First-principles data

Calculations on TeSnO4 in P2_13 with CHGNet 0.3.0 (machine-learned potential) yield an average volume per atom of 17.0 Å3/atom.

With r²SCAN+rVV10, we obtain for Ti3NbNi2 in Fmm2 an average volume per atom of 14.7 Å3/atom.